DFT results

Within BEEF-vdW, SrMg6Sn2 (space group P4/mmm) is found to have a mean density of states in a window of roughly ±0.4 eV centred on EF of 0.375 states/eV per atom.
Within SG4, P substituting for As in Ni₇GaAs₂ (space group I4/mmm) (site fraction 1/10) (remark: doubtful: it includes the strain energy of another functional's geometry) is found to have a substitution energy E_sub of -1.0 eV.
A (101)-oriented surface of Cu₂SiSe₄ (space group I4̄2m) (thickness t = 14.2 Å) was studied in r2SCAN+SOC, where its mean density of states in a window of roughly ±0.2 eV centred on EF equals 0.722 states/eV per atom.
Within DFT (PBEsol), Mg2RuSn (space group P63/mmc) is found to have an elastic tensor component C33 of 128.5 GPa, an elastic tensor component C44 of 31.83 GPa, a νH of 0.314, an aggregate compressional wave velocity VP of 4.958 km s⁻¹, a transverse sound velocity vt of the polycrystalline aggregate of 2.581 km s⁻¹ and an elastic Debye temperature θD of 321.9 K.
A (112̄0)-oriented surface of Ag₃Cu₂ (space group R3̄m) (thickness t = 11.1 Å) was studied in EAM (force field), where its surface energy per unit area equals 1.2 J m⁻².
Within hybrid DFT (HSE06), the (110) surface of MgSnN2 (space group I-42d) (3.4 Å film) is found to have an E_vac − E_VBM of 6.0 eV.
Within DFT (PBEsol), neutral N at an interstitial site in Pd₅CuIn₂ (space group Pbam) (32-atom host supercell) is found to have a mean density of states in a window of roughly ±0.4 eV centred on EF of 0.341 states/eV per atom.
A neutral B-on-Fe antisite defect (14-fold site) in Fe₁₂B₅Si (space group Immm) (36-atom cell, chemical potentials of the pure elements) was studied in hybrid DFT (HSE06) (remark: doubtful: it includes the strain energy of another functional's geometry), where its formation energy equals 2.4 eV.
Nb substituting for Zr (3-fold site) in Zr3GeN2 (space group P63/mmc) (1 in 18) was studied in DFT (PBEsol), where its substitution energy E_sub equals 1.0 eV.
Within MS1, Sr substituting for In in zinc-blende InSb (site fraction 1/16) is found to have a theoretical energy of the lowest unoccupied state relative to the highest occupied state of 0.000 eV.
Ta3CN2 (space group P-6m2) was studied in DFT-LDA, where its mean density of states in a window of roughly ±0.4 eV centred on EF equals 0.387 states/eV per atom.
A neutral Au-on-Ag antisite defect (site 1 of 3) in Au₄Ag₃Bi (space group Pmma) (32-atom host supercell) was studied in DFT (r2SCAN) (remark: doubtful), where its mean density of states in a window of roughly ±0.4 eV centred on EF equals 0.263 states/eV per atom.
A neutral Mg vacancy in MgGeP₂ (space group P4̄m2) (32-atom host supercell) was studied in SCAN, where its theoretical width of the largest electronic gap close to EF equals 0.331 eV and its theoretical energy of the lowest unoccupied state relative to the highest occupied state equals 0.000 eV. Measurements on undoped MgGeP2 (sphalerite, F-43m) find a band gap of 2.0 eV.
The (001) surface of InNiO3 (space group Pnma) (5.1 Å film) was studied in DFT (PBEsol), where its surface energy per unit area equals 1.2 J m⁻².
Mn substituting for Ti in LiNbO3-type MgTiO₃ (25% Mn doping) was studied in r2SCAN+rVV10, where its total magnetic moment per cell equals 3 μ_B and its maximum local spin moment equals 2.568 μ_B.
Within DFT (PBEsol), a (101̄1)-oriented surface of TmH₃ (space group P6₃/mmc) (thickness t = 8.3 Å) (remark: doubtful: the cells may differ in a second way, such as a distortion that only some of them made, so their differences needn't come from the stated change) is found to have a work function Φ of 3.8 eV.